| compound | symmetry | system | theory | remark | dopant acceptor ionization energy E$_A$ − E$_V$ [eV] | ionisation energy of the defect's deepest level with respect to the closer band edge [eV] |
|---|---|---|---|---|---|---|
| HgCaO$_2$ | R$\bar{3}$m | Na-for-Ca substitution | r2SCAN, against HSE06's band edges | - | 0.70 | 0.70 |
| TlI | Cmcm | Te on I's site | r2SCAN+rVV10, against HSE06's band edges | - | 0.77 | 0.77 |
| Be3Te2I2 | I-42d | Li on Be's site | a hydrogen-like model (on r2SCAN+rVV10's band mass) | a hydrogen-like estimate | 0.18 | 0.18 |
| MgYI$_5$ | P2/m | Te-for-I substitution | r2SCAN+rVV10, against HSE06's band edges | - | 0.74 | 0.74 |
| Sr$_2$SiSe$_4$ | P2$_1$ | Na-for-Sr substitution | r2SCAN+rVV10, against HSE06's band edges | - | 0.62 | 0.62 |